Computed values

[LAK ΔSCF on r2SCAN geometries] InGaZnO4 with an amorphous structure, Ga atom (with a share of the trapped electrons; neighbours O at 1.85, 1.86 and 1.93 Å; nearest metal Zn at 2.55 Å; 3.03 Å from the defect) at interstitial H (charge -1; as a hydroxyl; nearest metals Zn at 2.5 Å, Zn at 2.5 Å, Ga at 2.7 Å, In at 2.9 Å and Ga at 3.0 Å) (remark: not checked against measurements; a learned potential made the glass; it may ionize in a larger cell; metals trap two of the electrons, and in HSE06 such forms are almost never as stable as charge +1; without the cell's charged background, about 0.2 eV higher per unit of positive charge): Ga 2p chemical shift in binding energy, referenced to the average of all Ga sites in the defect-free film = -1.13 eV
[r2SCAN ΔSCF] monoclinic gallium oxide, point defect Ga_i, charge +1, atom: Ga with 4 O at 1.79 to 1.93 Å, 2.7 Å from the defect (remark: such values missed their lab check, which had only other elements): Ga 2p core-level shift relative to the same site in the perfect crystal = 0.54 eV, Ga 2p BE shift referenced to the mean over Ga sites in the pristine host = 0.58 eV, initial-state Ga 2p binding-energy shift with respect to the corresponding site in the pristine crystal = 0.66 eV, final-state term of the Ga 2p CLS (referenced to the equivalent site in the defect-free bulk) = -0.12 eV